Computed values

chromium(110)/ZrO2-terminated barium zirconate (001) interface by r²SCAN+rVV10 with HSE06 band edges → electron barrier 0.92 eV
iridium–c-BN(001) interface by r²SCAN with HSE06 band edges (remark: this method failed its lab check) → electron barrier 3.47 eV, hole barrier 2.31 eV
Mg2Cu–6H-SiC(000-1) interface by r²SCAN with HSE06 band edges (remark: this method failed its lab check) → electron barrier 1.71 eV, hole barrier 1.20 eV
P21/c MoO2(10-1) on I-42m Cu2CdSnTe4(101) by r²SCAN+rVV10 with HSE06 band edges (remark: this method failed a lab check: a barrier's change between two metals on one substrate) → electron barrier 0.03 eV, hole barrier 0.48 eV